First-principles data

Within DFT (PBEsol), Sc3Zr3MnSb2 in P-62m (at 3 GPa) is found to have a net moment of 0.01 μB per atom. CBr3F3Ge in C2/m, #12 was studied in r²SCAN+D3(BJ), where its volume equals 24.5 Å³ per atom. SnMnTl4F12 in R-3m, #166 was studied in optB88-vdW, where its net moment equals 0.17 μB per atom. Bi10NbTiLa6 in P-31m, #162 (under biaxial strain of +1% in the (0001) plane, other dimensions fixed) was studied in DFT (PBEsol) (remark: doubtful), where its energy relative to the unstrained cell equals 2.255 meV/atom.